## HfPtS2Se2, sheet, +1.6% biaxial strain in its plane
r2SCAN results
average electron effective mass: 0.38 m_0

## zinc-blende CdS (space group F-43m), at 2 GPa
HSE06@PBE results
calculated minimum vertical band gap: 2.102 eV
observed: CdS (sphalerite, F-43m) at ambient pressure: band gap = 2.42 eV (298 K)